wurtzite GaN, Ga monovacancy next to a F atom occupying a N lattice site, charge +2, spin 3/2, about Cs symmetry, nucleus: Ga with 4 N at 1.93 to 1.94 Å, 1.93 Å from the atom with the most spin, mean of 2 alike, the higher in isotropic coupling's size of 2 such | HSE (remark: a state with opposed spins is lower; the ground state is unsure) | e²qQ/h for ⁶⁹Ga 8.47 MHz | quadrupolar asymmetry parameter ηQ 0.77 | spin-up minus spin-down electron count in the atom's Voronoi cell -0.004 electrons | PAW-sphere s spin population of the atom -0.006 electrons | p-orbital spin population in the atom's PAW sphere -0.011 electrons | d-projected spin magnetization within the atom's PAW sphere 0.010 electrons